| Crystal | System | Functional | Remark | Result |
|---|---|---|---|---|
| an isolated pair of neutral Cs and Hf atoms | lowest electronic state found, relative to the separate atoms | scalar-relativistic PBE0 | not checked against measurements | V(r = 0.4 Å) 8446.2 eV; V(r = 0.45 Å) 5823.8 eV; V(r = 0.5 Å) 4151.6 eV; V(r = 0.6 Å) 2267.8 eV; V(r = 0.7 Å) 1297.1 eV; V(r = 0.8 Å) 770.5 eV |
| isolated neutral Ru–Hg atom pair | lowest-energy electronic solution found, vs. two non-interacting atoms | scalar-relativistic MP2 | not checked against measurements | V(r = 1.5 Å) 33.05 eV; V(r = 1.6 Å) 21.82 eV; V(r = 1.8 Å) 9.151 eV; V(r = 2 Å) 3.301 eV; V(r = 2.2 Å) 0.945 eV; V(r = 2.4 Å) 0.166 eV |
| an isolated pair of neutral Li and F atoms | lowest electronic state found, relative to the separate atoms | scalar-relativistic ωB97M-V | not checked against measurements | V(r = 0.05 Å) 5698.4 eV; V(r = 0.07 Å) 3667.3 eV; V(r = 0.1 Å) 2223.5 eV; V(r = 0.125 Å) 1583.5 eV; V(r = 0.15 Å) 1173.2 eV; V(r = 0.2 Å) 691.0 eV |
| an isolated pair of neutral Al and Cu atoms | lowest electronic state found, relative to the separate atoms | scalar-relativistic LDA | not checked against measurements | V(r = 0.5 Å) 736.8 eV; V(r = 0.6 Å) 424.9 eV; V(r = 0.7 Å) 254.8 eV; V(r = 0.8 Å) 148.9 eV; V(r = 0.9 Å) 87.42 eV; V(r = 1 Å) 52.64 eV |
| isolated neutral Ge–Ag atom pair | lowest-energy electronic solution found, vs. two non-interacting atoms | scalar-relativistic Hartree-Fock | not checked against measurements | V(r = 2.2 Å) 0.073 eV |
| isolated neutral Na–Kr atom pair | lowest-energy electronic solution found, vs. two non-interacting atoms | scalar-relativistic PBE0 | not checked against measurements | V(r = 0.5 Å) 830.6 eV; V(r = 0.6 Å) 488.9 eV; V(r = 0.7 Å) 288.8 eV; V(r = 0.8 Å) 175.7 eV; V(r = 0.9 Å) 112.6 eV; V(r = 1 Å) 76.03 eV |
| isolated neutral F–Zr atom pair | lowest-energy electronic solution found, vs. two non-interacting atoms | scalar-relativistic LDA | not checked against measurements | V(r = 1 Å) 43.15 eV; V(r = 1.1 Å) 23.77 eV; V(r = 1.2 Å) 11.43 eV; V(r = 1.3 Å) 3.378 eV; V(r = 1.4 Å) -1.734 eV; V(r = 1.5 Å) -4.847 eV |
| isolated neutral Cl–Ni atom pair | lowest-energy electronic solution found, vs. two non-interacting atoms | scalar-relativistic LDA | not checked against measurements | V(r = 0.5 Å) 903.8 eV; V(r = 0.6 Å) 505.2 eV; V(r = 0.7 Å) 273.5 eV; V(r = 0.8 Å) 152.8 eV; V(r = 0.9 Å) 89.17 eV; V(r = 1 Å) 53.86 eV |